When the gas-phase dissociation InMe2(nBu)⁻ → InMe(nBu) + CH3⁻ is calculated with ωB97M-V//ωB97X-D3(BJ) (remark: not checked against measurements), the dissociation energy at 0 K is 2.95 eV. We ran ωB97M-V//ωB97X-D3(BJ) on the gas-phase dissociative ionization e⁻ + MeSO3H → SO2(OH) + CH3⁺ + 2 e⁻ (parent molecule: methanesulfonic acid) (remark: not checked against measurements) and found that its thermochemical threshold energy at 0 K is 13.05 eV.